First-principles data

Task: estimate the r²SCAN result for ScMn2Si2 (I4/mmm).
Answer: worst-axis resistivity scaling figure of merit ρ0 × λ 18.4 ×10⁻¹⁶ Ω m²

Task: estimate the r²SCAN result for Sr2CuZn6Al (R-3m).
Answer: worst-axis resistivity scaling figure of merit ρ0 × λ 22.7 ×10⁻¹⁶ Ω m²

Q: What does r²SCAN give for Ni8Pt2Ge (C2/m, #12)?
A: The worst-axis resistivity scaling figure of merit ρ0 × λ is 12.1 ×10⁻¹⁶ Ω m² and the transport spin polarization Pt is 60 %.

Q: What does r²SCAN give for Sr2Au4In3Ga (P-4m2, #115)?
A: The worst-axis resistivity scaling figure of merit ρ0 × λ is 36.5 ×10⁻¹⁶ Ω m².

Q: What does r²SCAN give for HfTiMoAu (P4mm, #99)?
A: The worst-axis resistivity scaling figure of merit ρ0 × λ is 11.9 ×10⁻¹⁶ Ω m².

Q: What does r²SCAN give for Sc2Co2Ge (C2/c, #15)?
A: The worst-axis resistivity scaling figure of merit ρ0 × λ is 58.3 ×10⁻¹⁶ Ω m².

Task: estimate the r²SCAN result for Ca2Au7Sn2 (C2/m, #12).
Answer: worst-axis resistivity scaling figure of merit ρ0 × λ 20.4 ×10⁻¹⁶ Ω m²

Q: What does r²SCAN give for Ti6MoZn5 (Cmmm, #65)?
A: The worst-axis resistivity scaling figure of merit ρ0 × λ is 29.6 ×10⁻¹⁶ Ω m².

Task: estimate the r2SCAN+rVV10 result for barium titanium selenide (C222_1, #20).
Answer: worst-axis resistivity scaling figure of merit ρ0 × λ 420 ×10⁻¹⁶ Ω m²

Task: estimate the r²SCAN result for Sr3Ni2Si3 (Cmcm, #63).
Answer: worst-axis resistivity scaling figure of merit ρ0 × λ 68.4 ×10⁻¹⁶ Ω m²

Q: What does r²SCAN give for Sr2Cu3AuAs4 (P-4m2, #115)?
A: The worst-axis resistivity scaling figure of merit ρ0 × λ is 51.5 ×10⁻¹⁶ Ω m².

Q: What does r²SCAN give for MgIn4 (P4/mmm, #123)?
A: The worst-axis resistivity scaling figure of merit ρ0 × λ is 12.4 ×10⁻¹⁶ Ω m².

Q: What does r²SCAN give for PdTi5S10 (P-1)?
A: The worst-axis resistivity scaling figure of merit ρ0 × λ is 99.8 ×10⁻¹⁶ Ω m².

Task: estimate the r²SCAN result for V2MnRh (P4/mmm, #123).
Answer: worst-axis resistivity scaling figure of merit ρ0 × λ 9.04 ×10⁻¹⁶ Ω m² and transport spin polarization Pt -8 %

Q: What does r²SCAN give for V4FeGaC2 (P-6m2, #187)?
A: The worst-axis resistivity scaling figure of merit ρ0 × λ is 47.2 ×10⁻¹⁶ Ω m² and the transport spin polarization Pt is -2 %.

Q: What does r²SCAN give for Y3Cu8Zn (R3m, #160)?
A: The worst-axis resistivity scaling figure of merit ρ0 × λ is 17.3 ×10⁻¹⁶ Ω m².

Task: estimate the r²SCAN result for RhRuO4 (I4_1md, #109).
Answer: worst-axis resistivity scaling figure of merit ρ0 × λ 32.7 ×10⁻¹⁶ Ω m²

Q: What does r²SCAN give for NbPd9Bi2 (P4/mmm)?
A: The worst-axis resistivity scaling figure of merit ρ0 × λ is 28.3 ×10⁻¹⁶ Ω m².

Q: What does r²SCAN give for Ti4CoC2 (Cmcm, #63)?
A: The worst-axis resistivity scaling figure of merit ρ0 × λ is 47.9 ×10⁻¹⁶ Ω m².

Q: What does r²SCAN give for Ni2InAs (Pbcm)?
A: The worst-axis resistivity scaling figure of merit ρ0 × λ is 15.4 ×10⁻¹⁶ Ω m².

Q: What does r²SCAN give for Mg5Rh6In (Immm)?
A: The worst-axis resistivity scaling figure of merit ρ0 × λ is 9.86 ×10⁻¹⁶ Ω m².

Q: What does r²SCAN give for Ce2EuS2F4 (I4/mmm, #139)?
A: The worst-axis resistivity scaling figure of merit ρ0 × λ is 907 ×10⁻¹⁶ Ω m² and the transport spin polarization Pt is -16 %.

Task: estimate the r²SCAN result for AgAu2Sn8 (C2/m, #12).
Answer: worst-axis resistivity scaling figure of merit ρ0 × λ 17.1 ×10⁻¹⁶ Ω m²

Q: What does r²SCAN give for Sr2Mg4Ge3Si (P-4m2)?
A: The worst-axis resistivity scaling figure of merit ρ0 × λ is 489 ×10⁻¹⁶ Ω m².

Q: What does r²SCAN give for Sr3Ni6Sb4P2 (Immm)?
A: The worst-axis resistivity scaling figure of merit ρ0 × λ is 43.6 ×10⁻¹⁶ Ω m².

Task: estimate the r²SCAN result for LaPd2Au10 (Fmmm).
Answer: worst-axis resistivity scaling figure of merit ρ0 × λ 26.0 ×10⁻¹⁶ Ω m²

Q: What does r²SCAN give for PtAg3Au4 (Immm, #71)?
A: The worst-axis resistivity scaling figure of merit ρ0 × λ is 16.4 ×10⁻¹⁶ Ω m².

Q: What does r²SCAN give for Pt2SnSe3 (P-3m1, #164)?
A: The worst-axis resistivity scaling figure of merit ρ0 × λ is 24.0 ×10⁻¹⁶ Ω m².

Q: What does r2SCAN+rVV10 give for CuSnSb2 (I-42d, #122)?
A: The worst-axis resistivity scaling figure of merit ρ0 × λ is 18.7 ×10⁻¹⁶ Ω m².

Task: estimate the r2SCAN+rVV10 result for Y6Sn2BiTe3 (C2/m, #12).
Answer: worst-axis resistivity scaling figure of merit ρ0 × λ 43.6 ×10⁻¹⁶ Ω m²

Q: What does r²SCAN give for ScRh6GeP3 (P-6, #174)?
A: The worst-axis resistivity scaling figure of merit ρ0 × λ is 46.1 ×10⁻¹⁶ Ω m².

Q: What does r²SCAN give for Ti2PdPtAl2 (P-6m2, #187)?
A: The worst-axis resistivity scaling figure of merit ρ0 × λ is 30.4 ×10⁻¹⁶ Ω m².